Simulation summary

non-crystalline MgO–Al2O3–Ta2O5 (71 mol% MgO, 22.6 mol% Al2O3, 6.5 mol% Ta2O5) | r2SCAN (remark: a learned potential made the glass) | energy of formation per atom: -2.958 eV atom⁻¹
non-crystalline S44As27Ge18Ga11 | r2SCAN+D3 (remark: a learned potential made the glass) | energy of formation per atom: -0.236 eV atom⁻¹
non-crystalline MgO–Al2O3 (75.8 mol% MgO, 24.2 mol% Al2O3) | r2SCAN (remark: a learned potential made the glass) | energy of formation per atom: -2.918 eV atom⁻¹
non-crystalline Si0.495Al0.405Sr0.1O1.03N0.44 | r2SCAN (remark: a learned potential made the glass) | energy of formation per atom: -2.431 eV atom⁻¹